Calculated properties

compound	space group	case	functional	remark	isotropic hyperfine interaction with the ²⁹Si nucleus [MHz]	²⁹Si dipolar hyperfine coupling T (A∥ = a_iso + 2T) [MHz]
diamond cubic Si	Fd-3m	Mn on Si's site, charge +1, spin 1, about Td symmetry, nucleus: Si with 4 Si at 2.36 Å, 7.69 Å from the atom with the most spin, mean of 12 alike	DD-PBE0 on HSE06 geometries	may be spin-contaminated; the isotropic part lacks core polarization	0.78	0.65